Computed values

r2SCAN+D3(BJ) run on triclinic NbTe2Br2 (#2) (remark: without LO-TO splitting) finished: highest-frequency Γ mode without LO–TO splitting = 267 cm-1
GFN1-xTB (tight binding) run on rhombohedral In3BP4 (#160) (remark: without LO-TO splitting) finished: highest-frequency Γ mode without LO–TO splitting = 644 cm-1
HISS run on monoclinic K6Ag2IBr3 (#5) (remark: without LO-TO splitting) finished: highest-frequency Γ mode without LO–TO splitting = 128 cm-1
SevenNet-0 (machine-learned potential) run on rhombohedral In3Al2P2Sb3 (#160), biaxially strained by -3% in the (0001) plane (remark: without LO-TO splitting) finished: highest-frequency Γ mode without LO–TO splitting = 410 cm-1
DFT-PBEsol run on trigonal InScMo2O8 (#164) (remark: without LO-TO splitting) finished: highest-frequency Γ mode without LO–TO splitting = 966 cm-1
DFT-HSE06 run on orthorhombic HfNb2 (#65), keeping the TaNb2 lattice (remark: without LO-TO splitting) finished: highest-frequency Γ mode without LO–TO splitting = 229 cm-1
DFT-HSE06 run on monoclinic Cd4SnGeO8 (#12) (remark: without LO-TO splitting) finished: highest-frequency Γ mode without LO–TO splitting = 648 cm-1
r2SCAN+D4 run on MgPO3 (R-3) (remark: without LO-TO splitting) finished: highest-frequency Γ mode without LO–TO splitting = 761 cm-1
DFT-r2SCAN run on monoclinic Ba2BiTaO6 (#12), uniaxial [001] strain of +2%, laterally clamped (remark: without LO-TO splitting) finished: highest-frequency Γ mode without LO–TO splitting = 755 cm-1
DFT-HSE06 run on La2ScSi2 (Immm) (remark: without LO-TO splitting) finished: highest-frequency Γ mode without LO–TO splitting = 292 cm-1
DFT-PBEsol run on CaPd2As2 (I4/mmm) (remark: without LO-TO splitting) finished: highest-frequency Γ mode without LO–TO splitting = 249 cm-1
DFT-r2SCAN run on rhombohedral LaPdAs2 (#166) (remark: doubtful: it relaxed to a cell whose proportions differ from the given one's by over 8%; without LO-TO splitting) finished: highest-frequency Γ mode without LO–TO splitting = 174 cm-1